DFT results

r²SCAN predicts that the copper beryllium gallium selenide CuBe₂GaSe₄ (space group I-4, tetragonal) (temperature: 300) has a lattice contribution to the thermal conductivity at room temperature, maximized over direction (Boltzmann equation, r2SCAN functional) of 14.84 W m-1 K-1, a r2SCAN-BTE orientationally averaged lattice thermal conductivity at room temperature in the isotopically pure limit of 15.05 W m-1 K-1, a Γ_4ph/Γ_total of heat-carrying phonons at room temperature (r2SCAN, BTE) of 8.1 %, a MFP below which phonons contribute 50% of κ_lat at room temperature (r²SCAN, BTE) of 255.0 nm, a lattice thermal conductivity along the a axis at room temperature from the Boltzmann transport equation with r2SCAN of 14.84 W m-1 K-1 and a phonon thermal conductivity along b at room temperature from r²SCAN Boltzmann transport calculations of 14.84 W m-1 K-1.
r²SCAN+rVV10 gives CdInAlSe4 (space group I-4) a lattice contribution to the thermal conductivity at room temperature, maximized over direction (Boltzmann equation, r2SCAN functional) of 4.81 W m-1 K-1.